First-principles data

Compound & System & Method & IAO charge on Pt [e] & IAO charge on the Cl ligand [e] & Mean partial charge per coordinated hydroxide in the intrinsic atomic orbital basis [e] & IAO charge on the most positive H [e] \\
\hline
aqueous [PtCl(OH)5]²⁻ & octahedral, singlet & ωB97M-V/SMD//B3LYP-D4 with no outer waters & 1.64 & -0.61 & -0.61 & 0.373 \\